* CdZn3Se4 (P-43m), Sb on Se's site: r2SCAN, against HSE06's band edges acceptor level above the VBM 1.10 eV, ionization energy of the deepest defect level, measured from the nearer band edge 1.00 eV